Calculations on BaLaAuSe2S in Cmcm with r2SCAN+rVV10 yield a mean Bader atomic volume of barium of 26.6 Å³, a mean Bader atomic volume of lanthanum of 20.8 Å³, a mean Bader atomic volume of gold of 23.8 Å³, a mean Bader atomic volume of selenium of 32.7 Å³ and a mean Bader atomic volume of sulfur of 25.6 Å³.
With r2SCAN, we obtain for Pt2CoHf6 in Amm2 a mean Bader atomic volume of hafnium of 16.3 Å³, a mean Bader atomic volume of cobalt of 19.8 Å³ and a mean Bader atomic volume of platinum of 27.1 Å³.
With r2SCAN, we obtain for ScAgGa2 in P4/mmm a mean Bader atomic volume of scandium of 11.3 Å³, a mean Bader atomic volume of silver of 20.6 Å³ and a mean Bader atomic volume of gallium of 19.1 Å³.
With r2SCAN, we obtain for ordered Sc2AsSe0.5S0.5 in P2/m a mean Bader atomic volume of scandium of 11.1 Å³, a mean Bader atomic volume of arsenic of 29.3 Å³, a mean Bader atomic volume of selenium of 28.9 Å³ and a mean Bader atomic volume of sulfur of 26.8 Å³.